Computed values

When BeZn3S4 (I-42m) is calculated with HSE06 hybrid DFT (remark: doubtful: it includes the strain energy of another functional's geometry), the total energy with respect to the P-43m structure is -9.10 meV per atom.